Formula; Symmetry; Case; Functional; Remark; Phonon thermal conductivity at 200 K [W m⁻¹ K⁻¹]; Phonon thermal conductivity at 400 K [W m⁻¹ K⁻¹]; Phonon thermal conductivity at 600 K [W m⁻¹ K⁻¹]
wurtzite AlN; P63mc; Re on Al's site, charge +2, 2 unpaired electrons, no free-carrier scattering, 1e20 defects/cm³, averaged over directions; r2SCAN + T-matrix and Boltzmann transport; "this method missed its lab check on dopants that give free carriers; the defect's scattering is probably a little low; leaves out scattering by the defect's spin or reorientation"; 125; 85.5; 65.0